## Hf2WSi2 (No. 127), (1 0 0) facet, thickness t = 6.6 Å
DFT-r2SCAN results
surface energy: 2.77 J/m²

## TiCu3S4 (No. 215), Cl_S, 1 out of 16
DFT-r2SCAN results
density of states within about 0.4 eV of the Fermi level: 0.626 states/eV per atom

## LaCoZn (No. 157), neutral Ar_i, 27-atom cell, chemical potentials of the pure elements
DFT-HSE06 results
remark: doubtful: it includes the strain energy of another functional's geometry
formation energy: 3.87 eV

## ordered Ta1.5Nb1.5Mo (No. 166)
DFT-PBEsol results
density of states within about 0.4 eV of the Fermi level: 1.094 states/eV per atom
highest zone-centre vibration of the computed cell: 227.7 cm⁻¹
energy of mixing from Ta3Mo5 and Ta3Nb5 in the Im-3m structure: 14.81 meV/atom

## SrCaAuAl (Amm2), neutral Ca interstitial, 24-atom cell, from the pure elements
DFT-r2SCAN results
remark: doubtful
formation energy: 1.64 eV

## Y2SSeH2 (P-3m1), neutral Se-on-S antisite, 54-atom cell, from the pure elements
DFT-PBEsol results
formation energy: 0.53 eV

## PdPt3Ni4Sn8 (No. 107)
DFT-r2SCAN results
formation energy: -0.19 eV per atom

## ordered Zr0.8Ti0.2C (No. 139), (1 1 0) facet, thickness t = 9.2 Å
DFT (LDA) results
remark: doubtful: it includes the strain energy of another functional's geometry
surface energy: 1.95 J/m²

## Co3Ni2Ag3 (No. 65)
AM05+SOC results
density of states within about 0.4 eV of the Fermi level: 1.307 states/eV per atom
largest spin moment on one atom: 1.777 μB
largest orbital moment on one atom, in size: 0.149 μB

## Y3NiZn2Al3 (No. 189), (10-10) facet, thickness t = 12.0 Å
DFT-r2SCAN results
remark: doubtful: the k-mesh, or the interpolation on it, may be too coarse
density of states within about 0.2 eV of the Fermi level: 0.655 states/eV per atom

## Mg2InSbN4 (No. 31), Ge_Sb, 1 out of 4
vdW-DF2 results
remark: doubtful: the moment doesn't fit the electron count, so bands are partly filled on this k-mesh
net spin moment of the cell: 0.894 μB
largest spin moment on one atom: 0.308 μB

## YSc6Se7S (No. 25), long dopant–dopant distance
DFT-PBEsol results
density of states within about 0.4 eV of the Fermi level: 0.434 states/eV per atom
interaction energy of the pair (negative for attraction): 0.228 eV

## ordered Ga0.8Al0.2P0.8As0.2 (No. 119)
DFT-r2SCAN results
lattice constant a: 3.891 Å
lattice constant c: 27.46 Å

## WSnS3Se (No. 44), (1 1 0) facet, thickness t = 5.1 Å
DFT-PBEsol results
remark: doubtful
density of states within about 0.2 eV of the Fermi level: 0.358 states/eV per atom

## Au3Cu2Zn3 (No. 189)
PET-OMat-S (machine-learned potential) results
shear modulus (Hill average): 34.13 GPa
Young's modulus (Hill average): 92.84 GPa
elastic constant C11: 146.7 GPa
elastic constant C12: 74.32 GPa
elastic constant C13: 100.5 GPa
elastic constant C33: 162.3 GPa

## PdCu3 (No. 139), (1 0 0) facet, thickness t = 3.7 Å
DFT-HSE06 results
remark: doubtful: the k-mesh, or the interpolation on it, may be too coarse
work function: 4.73 eV